DFT results

crystal & symmetry & system & method & remark & adsorption energy per N atom relative to ½ N$_{2}$ (negative = bound, no ZPE) [eV] \\
\hline
tantalum monoarsenide & I4$_{1}$md & freestanding 0.59-nm-thick (001)-oriented thin film, asymmetric slab of 4 atomic layers, ordered N adlayer (8.4 atoms/nm²) on the Ta-terminated top surface & RPBE on rescaled r²SCAN geometries & not checked against measurements & -1.11 \\